DFT results

r2SCAN+rVV10 gives RbBaScH₆ (P6̄) a formation enthalpy of -0.5 eV atom⁻¹.